crystal & case & functional & remark & reaction energy for uptake of the ligand [eV] \\
\hline
ScF$_{3}$ (100) facet at its site of sixfold coordination & reaction Sc* + F* + Si(CH3)3(OCH3)(g) → Sc(OCH3)* + SiF(CH3)3(g) at a top Sc atom (originally bonded to 6 F), 1.62 nm² slab cell & rev-vdW-DF2//r2SCAN+rVV10 & not checked against measurements & -0.17 \\